Calculated properties

With r2SCAN-D4//ωB97X-D3(BJ), we obtain for the gas-phase oxygen transfer Ir(hfac)(CO)2 + N2O → IrO(hfac)(CO)2 + N2 (hfac: hexafluoroacetylacetonate) (remark: the same calculation in ωB97M-V missed its lab check on activation energies; a far lower saddle may exist) a relative enthalpy ΔH of the singlet TS in step 2 of 2 at 298 K (separated reactants as zero) of 165.6 kJ/mol. With PW6B95-D3(BJ)//ωB97X-D3(BJ), we obtain for the gas-phase ligand exchange Rh(C2H4)2(acac) + SiH3N(CH3)2 → Rh(N(CH3)2)(C2H4)2 + SiH3OC(CH3)(CHC(CH3)(O)) (acac: acetylacetonate) (remark: not checked against measurements) a relative enthalpy ΔH of the singlet TS in step 1 of 2 at 298 K (separated reactants as zero) of 50.6 kJ/mol. With r2SCAN-D4//ωB97X-D3(BJ), we obtain for the gas-phase ligand exchange Co(CH2CHCH2)(CO)3 + TiCl4 → CoCl(CO)3 + Ti(CH2CHCH2)Cl3 (remark: not checked against measurements) a relative enthalpy ΔH of the singlet TS in step 2 of 2 at 298 K (separated reactants as zero) of 140.7 kJ/mol. With PBE0-D3(BJ)//ωB97X-D3(BJ), we obtain for gas-phase protolytic ligand exchange between TaI₅ and HN(CH₃)₂ forming Ta(N(CH₃)₂)I4 and HI (remark: the same calculation in ωB97M-V missed its lab check on activation energies; part of the path wasn't followed, so the barrier may be higher) a relative enthalpy ΔH of the singlet TS in step 2 of 2 at 298 K (separated reactants as zero) of 4.0 kJ/mol.